Formula & Symmetry & System & Theory & Remark & Result & experiment \\
\hline
CuPt-type PtAg & - & - & DFT-PBEsol & - & E_f -0.05 eV per atom & - \\
trigonal Sc2InN3 & P-3m1 & - & DFT (LDA) & - & calculated direct band gap 2.058 eV & - \\
trigonal Pd2AuSbSn & P3m1 & - & DFT-r2SCAN & - & E_f -0.29 eV per atom & - \\
zinc-blende BP & F-43m & -0.5% uniaxial strain along [110] & MS2 & - & calculated bandgap 1.64 eV & unstrained BP (F-43m): band gap = 2.1 eV \\
Ti2AlC MAX phase & - & +3% biaxial strain in the (0001) plane & DFT-PBEsol & - & calculated bandgap 0.00 eV & unstrained Ti2AlC (MAX phase, P63/mmc): band gap = 0 eV (a metal, no gap) \\
Sc3InN4 & I4/mmm & - & DFT-PBEsol & without LO-TO splitting & highest Γ-point phonon frequency 521 cm^-1 & - \\
tetragonal TiHfCN & P4/mmm & - & DFT-r2SCAN & doubtful: it includes the strain energy of another functional's geometry & E_f -1.57 eV per atom & - \\
cubic BaZn & Pm-3m & - & PET-OMAD-S (machine-learned potential) & - & B0 23 GPa & - \\
hexagonal VNbN2 & P-6m2 & on the lattice of HfNbN2 & DFT-r2SCAN & - & calculated bandgap 0.00 eV & - \\
B2 TaMo & - & - & DFT-PBEsol & doubtful & electrical resistivity at 300 K 4.1 μΩ·cm & - \\
ScAlN2 & C2/m & - & BLYP & - & average electron effective mass 0.63 m_0 & - \\
rock-salt SrO & Fm-3m & - & DFT (LDA) & - & longitudinal wave velocity of the polycrystalline aggregate 5.997 km/s; polycrystalline shear wave velocity 3.482 km/s; θD from elastic constants 454.1 K & longitudinal speed of sound = 5.817 km/s (rock salt, single crystal, 298 K, Hill average from single-crystal constants, ultrasonic pulse), transverse speed of sound = 3.43 km/s (rock salt, polycrystal), Debye temperature = 438.1 K (rock salt, 298 K, from elastic constants, Hill average of single-crystal elastic constants, ultrasonic pulse) \\
GaBP2 & P3m1 & +3.6% biaxial strain in the (0001) plane, other dimensions held & SCAN & - & average electron effective mass 0.33 m_0 & - \\
cubic LiZnN & F-43m & - & DFT-PBEsol & - & B0 128 GPa & - \\
delafossite AgInO2 & - & +3.6% biaxial strain in the (0001) plane, other dimensions held & PET-MAD-S 1.6 (machine-learned potential) & - & E_strained − E_unstrained 26.41 meV atom⁻¹; mean biaxial stress (tension positive) 7.398 GPa & - \\
InAlO3 & R3m & -1.2% biaxial strain in the (0001) plane & DFT-PBE & - & E_strained − E_unstrained 3.860 meV atom⁻¹; mean biaxial stress (tension positive) -4.189 GPa & - \\
B3 BeS & - & - & r2SCAN0 & - & calculated direct band gap 7.917 eV & - \\
orthorhombic BN & Fmm2 & - & rev-vdW-DF2 & - & energy difference ΔE with respect to the zincblende phase 4.80 meV atom⁻¹ & - \\
orthorhombic K2Li2TeS & Imma & - & DFT-PBEsol & doubtful & harmonic average of the effective mass of holes over crystal directions 1.021 m_0 & - \\
antifluorite K2S & - & - & GW (G0W0 from PBE) & - & calculated bandgap 4.22 eV & - \\
zinc blende AlSb & - & +0.75% uniaxial strain along [111] & optB88-vdW & - & calculated direct band gap 1.191 eV & unstrained AlSb (zincblende, F-43m): smallest direct gap = 2.3 eV (295 K, critical point E0, electroreflectance) \\
tetragonal WHfSi & I4mm & - & AM05 & - & DOS within ~0.2 eV of EF 0.450 states/eV per atom; mean carrier speed at the Fermi energy 4.347 10⁵ m/s & - \\
B1 SrS & - & at 4 GPa & DFT-PBEsol & - & direction-averaged lattice contribution to the thermal conductivity at 300 K 20.28 W/m·K; mean phonon thermal conductivity κph at 300 K, excluding phonon-isotope scattering 20.57 W/m·K & - \\
trigonal HfZrCAs & P3m1 & - & SevenNet-l3i5 (machine-learned potential) & doubtful: it relaxed to a cell whose proportions differ from the given one's by over 8% & E_f -0.93 eV per atom & - \\
Na4IF3 & Pm-3m & - & PET-OMAD-S (machine-learned potential) & doubtful: the cell and its end members may not have kept one structure & ΔH_mix relative to NaI (Fm-3m) and NaF (Fm-3m) 333.1 meV atom⁻¹ & - \\
rhombohedral NaNCO & R3m & -2% biaxial strain in the (11-20) plane & AM05 & - & E_strained − E_unstrained 2.789 meV atom⁻¹; mean biaxial stress (tension positive) -1.315 GPa & - \\
cubic Au3Pb & Pm-3m & - & DFT-PBEsol & - & density ρ 16.99 g/cm³; ⟨dNN⟩ 3.021 Å; unit-cell edge length a 4.272 Å; mean distance d_avg of the 12 nearest atoms from the Au site 3.021 Å & - \\
MgCN2 & R-3m & +2.4% biaxial strain in the (0001) plane & BLYP & - & calculated bandgap 3.93 eV & - \\
trigonal GaAl2AsP2 & P3m1 & - & r2SCAN+rVV10 & - & E_f -0.61 eV per atom & - \\
α-Zr & - & at 2 GPa & EAM (force field) & - & lowest zone-centre optic mode frequency (negative when imaginary) 82.79 cm^-1 & - \\
cubic Ga3Pt & Pm-3n & on the lattice of Ti3Pt & DFT-r2SCAN & - & calculated bandgap 0.00 eV & - \\
tetragonal TaRhCo2 & P4/mmm & - & PET-OMAD-S (machine-learned potential) & - & B0 244 GPa & - \\